aluminum chromium oxide (Al3CrO6) (R3), (01-12) face
functional: r2SCAN
γ_surf: 1.84 J/m²

barium calcium silicide (BaCaSi4) (I-4m2), (213) face
functional: r2SCAN
γ_surf: 0.63 J/m²

LaThGe2MoN7 (Cmm2), (021) face
functional: r2SCAN
γ_surf: 1.32 J/m²

ZnCo2S4 (Fd-3m), (111) surface, no spin
functional: r2SCAN
γ_surf: 1.19 J/m²

yttrium nickel zinc silicide (YNiZnSi2) (I-4m2), (112) face, without spin polarization
functional: r2SCAN
γ_surf: 1.45 J/m²

marcasite FeS2, (101) face, without spin polarization
functional: r2SCAN
γ_surf: 0.99 J/m²

bismuth titanium oxide (Bi2Ti2O7) (Cc), (111) face
functional: r2SCAN
remark: perhaps lowered by a distortion
γ_surf: 0.83 J/m²

BiAsSe3 (Pnma), (201) face
functional: r2SCAN+rVV10
remark: may be polar
γ_surf: 0.33 J/m²

magnesium zinc telluride (MgZnTe2) (P-4m2), (100) face
functional: r2SCAN+rVV10
γ_surf: 0.44 J/m²

WB (P63/mmc), (20-21) surface
functional: r2SCAN
remark: perhaps lowered by a distortion
γ_surf: 2.14 J/m²

calcium indium oxide (Ca9In3O2) (P-3m1), (20-21) face
functional: r2SCAN
γ_surf: 0.75 J/m²

barium strontium oxide (Ba2SrO3) (Immm), (101) face
functional: r2SCAN
γ_surf: 0.63 J/m²

SrBrF5 (P21/m), (110) face
functional: r2SCAN
γ_surf: 0.21 J/m²

Nb6PtAl (Pm-3), (210) surface
functional: r2SCAN
γ_surf: 2.46 J/m²

spinel Co2MgO4, (311) face, without spin polarization
functional: r2SCAN
γ_surf: 2.19 J/m²

SbAsTe3 (C2/m), (40-1) face
functional: r2SCAN+rVV10
γ_surf: 0.28 J/m²